Computed values

Si2 adsorbed on Al/Sc-terminated Al3Sc(111)
functional: rev-vdW-DF2
shortest bond from adsorbate Si to surface Al: 2.50 Å
shortest bond from adsorbate Si to surface Sc: 2.66 Å
Si-Si bond length within the adsorbate: 2.38 Å